Computed values

La$_2$CrO$_6$ [C2/c] / r2SCAN meta-GGA / net magnetic moment: 0.0 μB per atom
Co(OH)$_3$ [P2$_1$] / r2SCAN+U+rVV10 / net magnetic moment: 0.0 μB per atom
CaBi$_2$ [Cmmm] / r2SCAN meta-GGA / net magnetic moment: 0.0 μB per atom
perovskite LiNiH$_3$ / r2SCAN meta-GGA / net magnetic moment: 0.0 μB per atom
TiNiBC [P4/nmm] / r2SCAN meta-GGA / net magnetic moment: 0.0 μB per atom
SrGa2Se4 [I422] / r2SCAN+rVV10 / net magnetic moment: 0.0 μB per atom
Ti$_4$Ga [I4/m] / r2SCAN meta-GGA (remark: the magnetic order is undecided) / net magnetic moment: 0.0 μB per atom
CaSnO$_3$ [Cmcm] / r2SCAN meta-GGA / net magnetic moment: 0.0 μB per atom